α-Ga2O3 (space group R-3c); HSE06 (partly with r2SCAN force constants); maximum phonon frequency 21.4 THz; direction-averaged v_ST 3.79 km s⁻¹; orientation-averaged fast shear wave velocity 4.28 km s⁻¹; direction-averaged v_LA 7.71 km s⁻¹
zinc-blende ZnSe (space group F-43m); r2SCAN; maximum phonon frequency 7.40 THz; direction-averaged v_ST 2.28 km s⁻¹; orientation-averaged fast shear wave velocity 2.74 km s⁻¹; direction-averaged v_LA 4.55 km s⁻¹
monoclinic ZrO2 (space group P21/c); HSE06 (partly with r2SCAN force constants); maximum phonon frequency 24.6 THz; direction-averaged v_LA 7.72 km s⁻¹
cubic In2O3; r2SCAN; maximum phonon frequency 18.7 THz; direction-averaged v_ST 2.95 km s⁻¹; orientation-averaged fast shear wave velocity 3.02 km s⁻¹; direction-averaged v_LA 6.02 km s⁻¹